Calculated properties

thermal ALD of Ir on Ir(111) using CpIr(1,3-butadiene) and O3, doses: 10 Pa for 2 s then 100 Pa for 10 s, with 5 s purges; a mean-field microkinetic model on rev-vdW-DF2 (worse than guessing on published processes) (remark: this model missed its lab check; the model has no sink for the precursor's carbon, so any that stays limits growth; saturation is unsure, as dense layers rebuild the surface; no growth of Ir, with solid IrO2 favoured; that may be false, as this functional puts deposition too far uphill); net Ir growth per cycle (100 °C): 0.00 atoms/nm²; net Ir growth per cycle (200 °C): 0.00 atoms/nm²